Computed values

crystal, functional, remark, result
a-Al-Y-O (cation ratio Al:Y = 50:50), r²SCAN+rVV10, a learned potential made the glass; this method failed its lab check; its conductivities tend to be low, κAF(100 K) 0.450 W/m·K; κAF(150 K) 0.640 W/m·K; κAF(200 K) 0.777 W/m·K; κAF(250 K) 0.873 W/m·K; κAF(400 K) 1.03 W/m·K; κAF(500 K) 1.08 W/m·K
amorphous Si49H40N11 at 1.806 g/cm³, r²SCAN+rVV10, a learned potential made the glass; this method failed its lab check; its conductivities tend to be low, κAF(600 K) 0.475 W/m·K
a-ZrO₂, r²SCAN+rVV10, a learned potential made the glass; this method failed its lab check; its conductivities tend to be low, κAF(100 K) 0.504 W/m·K; κAF(150 K) 0.728 W/m·K; κAF(200 K) 0.887 W/m·K; κAF(250 K) 0.997 W/m·K; κAF(400 K) 1.17 W/m·K; κAF(500 K) 1.22 W/m·K
amorphous silicon strontium magnesium oxide (Si₀.₇₇Sr₀.₁₄Mg₀.₀₉O₁.₇₇), r²SCAN+rVV10, a learned potential made the glass; this method failed its lab check; its conductivities tend to be low, κAF(600 K) 0.985 W/m·K